Simulation summary

Compound, Theory, Remark, Result
step in which adsorbed CH₃C(CH₂)CC(CH₂)CH₃ and adsorbed O react to give adsorbed CH₃C(CH)CC(CH₂)CH₃ and adsorbed OH on Ru(10-11), harmonic transition-state theory on RPBE//rev-vdW-DF2, -, "log10 k_fwd (s⁻¹ per site, unit coverages) at 200 °C 1.4; log10 k_fwd (s⁻¹ per site, unit coverages) at 300 °C 3.5; log10 k_fwd (s⁻¹ per site, unit coverages) at 400 °C 5.0; log10 of the reverse rate constant in s⁻¹ at 300 °C, per site at unit coverages 4.8"
reaction CH3NCH* → CH3N* + CH* on Mo/Si-terminated tetragonal MoSi2(110), harmonic transition-state theory on r2SCAN+rVV10//rev-vdW-DF2, the same calculation in rev-vdW-DF2 missed its lab check on barriers, "log10 of the forward rate coefficient in s⁻¹ at 200 °C 0.5; log10 of the forward rate coefficient in s⁻¹ at 300 °C 2.8; log10 of the forward rate coefficient in s⁻¹ at 400 °C 4.4; log10 of the reverse rate constant in s⁻¹ at 300 °C, per site at unit coverages -9.0"
CNC(CH₃)(O)NC* → CNC(CH₃)NC* + O* on Ni(111), harmonic transition-state theory on r2SCAN+rVV10//rev-vdW-DF2, the same calculation in rev-vdW-DF2 missed its lab check on barriers, "log10 of the forward rate coefficient in s⁻¹ at 200 °C 11.2; log10 of the forward rate coefficient in s⁻¹ at 300 °C 11.4; log10 of the forward rate coefficient in s⁻¹ at 400 °C 11.6; log10 of the reverse rate constant in s⁻¹ at 300 °C, per site at unit coverages -0.2"
Si(CH₃)(CHCH₂)* fragmentation step giving SiCH₃* + CH₂CH* on a θ-CuAl₂(001) slab terminated by Al, harmonic transition-state theory on optB88-vdW//rev-vdW-DF2, the same calculation in rev-vdW-DF2 missed its lab check on barriers, "log10 of the forward rate coefficient in s⁻¹ at 200 °C 2.9; log10 of the forward rate coefficient in s⁻¹ at 300 °C 4.7; log10 of the forward rate coefficient in s⁻¹ at 400 °C 6.0; log10 of the reverse rate constant in s⁻¹ at 300 °C, per site at unit coverages 2.7"
surface reaction cyclo[CCCH₂CHCCHCHCH₂](ads) → cyclo[CCCH₂CHCCCHCH₂](ads) + H(ads) on Rh(211), harmonic transition-state theory on r2SCAN+rVV10//rev-vdW-DF2, the same calculation in rev-vdW-DF2 missed its lab check on barriers; the slab's lower magnetic state isn't used, "log10 of the forward rate coefficient in s⁻¹ at 200 °C 11.0; log10 of the forward rate coefficient in s⁻¹ at 300 °C 11.4; log10 of the forward rate coefficient in s⁻¹ at 400 °C 11.7; log10 of the reverse rate constant in s⁻¹ at 300 °C, per site at unit coverages 7.2"
the reaction cyclo[CH2CH2CH2CH2CH]* → cyclo[CH2CH2CH2CHCH]* + H* on Al-terminated γ-TiAl(110), harmonic transition-state theory on optB88-vdW//rev-vdW-DF2, the same calculation in rev-vdW-DF2 missed its lab check on barriers, "log10 of the forward rate coefficient in s⁻¹ at 200 °C 4.8; log10 of the forward rate coefficient in s⁻¹ at 300 °C 6.2; log10 of the forward rate coefficient in s⁻¹ at 400 °C 7.2; log10 of the reverse rate constant in s⁻¹ at 300 °C, per site at unit coverages 3.5"
the reaction SiH3F* → SiH3* + F* on Ru/Si-terminated CsCl-type RuSi(110), harmonic transition-state theory on optB88-vdW//rev-vdW-DF2, the same calculation in rev-vdW-DF2 missed its lab check on barriers; it probably has a faster way to split, "log10 of the forward rate coefficient in s⁻¹ at 200 °C 2.4; log10 of the forward rate coefficient in s⁻¹ at 300 °C 4.2; log10 of the forward rate coefficient in s⁻¹ at 400 °C 5.5; log10 of the reverse rate constant in s⁻¹ at 300 °C, per site at unit coverages 7.8; log10 of the reactive sticking coefficient at 300 °C -0.1"
Mo(OH)* → MoO* + H* on Mo(111), harmonic transition-state theory on RPBE//rev-vdW-DF2, -, "log10 of the forward rate coefficient in s⁻¹ at 200 °C 3.7; log10 of the forward rate coefficient in s⁻¹ at 300 °C 5.3; log10 of the forward rate coefficient in s⁻¹ at 400 °C 6.5; log10 of the reverse rate constant in s⁻¹ at 300 °C, per site at unit coverages 0.0"
I elimination from cyclo[CH(SiI₃)CHCHCHCH]* to give cyclo[CH(SiI₂)CHCHCHCH]* + I* on the Si-terminated (011) face of RhSi in the MnP structure (b < a < c), harmonic transition-state theory on r2SCAN+rVV10//rev-vdW-DF2, "the same calculation in rev-vdW-DF2 missed its lab check on barriers; the barrier may be too low, as DFT didn't follow the whole path", "log10 of the forward rate coefficient in s⁻¹ at 200 °C 4.1; log10 of the forward rate coefficient in s⁻¹ at 300 °C 5.6; log10 of the forward rate coefficient in s⁻¹ at 400 °C 6.7; log10 of the reverse rate constant in s⁻¹ at 300 °C, per site at unit coverages -14.0; log10 of the reactive sticking coefficient at 300 °C 0.0"
SiHF₃* → SiHF₂* + F* on the Si-terminated NiSi₂(111) surface, harmonic transition-state theory on rev-vdW-DF2, this method missed its lab check on barriers, "log10 of the forward rate coefficient in s⁻¹ at 200 °C 0.7; log10 of the forward rate coefficient in s⁻¹ at 300 °C 2.6; log10 of the forward rate coefficient in s⁻¹ at 400 °C 3.9; log10 of the reverse rate constant in s⁻¹ at 300 °C, per site at unit coverages -0.8; log10 of the reactive sticking coefficient at 300 °C -11.1"
Al(CH₃O)I* → Al(CH₃O)* + I* on the Al-terminated Al₃Ta(110) surface, harmonic transition-state theory on RPBE//rev-vdW-DF2, the surface itself rearranges, log10 of the forward rate coefficient in s⁻¹ at 200 °C 3.2; log10 of the forward rate coefficient in s⁻¹ at 300 °C 4.8; log10 of the forward rate coefficient in s⁻¹ at 400 °C 5.9
the reaction cyclo[CH(SiCl3)CHCHCHCH]* → cyclo[CH(SiCl2)CHCHCHCH]* + Cl* on Si-terminated TaSi2(10-12), harmonic transition-state theory on RPBE//rev-vdW-DF2, -, "log10 of the forward rate coefficient in s⁻¹ at 200 °C -4.8; log10 of the forward rate coefficient in s⁻¹ at 300 °C -1.7; log10 of the forward rate coefficient in s⁻¹ at 400 °C 0.6; log10 of the reverse rate constant in s⁻¹ at 300 °C, per site at unit coverages -3.6; log10 of the reactive sticking coefficient at 300 °C -22.0"